[scalar-relativistic MP2] Zr + Re system (two neutral atoms in free space), head-on impact, CM-frame energies, lowest electronic state obtained (remark: not checked against measurements): distance of closest approach at 300 eV = 0.939 Å, distance of closest approach at 1000 eV = 0.706 Å
[LAK ΔSCF on r²SCAN geometries] a-In–Ga–Zn–O with cation ratio In:Ga:Zn = 1:3:2, O atom (neighbours Ga at 1.88 Å (which has 4 O), Ga at 1.91 Å (4 O), Ga at 1.96 Å (5 O)), defect-free, melt-quenched sample 4 (remark: not checked against measurements; a learned potential made the glass): EB(O 1s) − ⟨EB(O 1s, defect-free film)⟩ = 0.12 eV
[CCSD(T)//ωB97X-D3(BJ)] the gas-phase dissociation CrO2HEt → CrO2H + C2H5 (remark: not checked against measurements; some of this molecule's thresholds have a large triples correction): energy required to break the bond at T = 0 K = 2.77 eV
[HISS + one-dimensional multiphonon theory with HSE06 coupling] β-trisilicon tetranitride, interstitial O atom (O_{i}), total spin moment of 1 μB in the -1 charge state and 0 μB in the -2 charge state (remark: one charge is never the lowest (negative U); the carrier changes its orbital on the way; one vibration describes it poorly; from an extrapolated curve; near or past the s-wave limit, so it only shows fast capture; such values missed their lab check badly, and real capture can be far faster): hole capture cross-section σp at 300 K via direct multiphonon emission, defect charge q = -2 before capture = 1.1e-13 cm²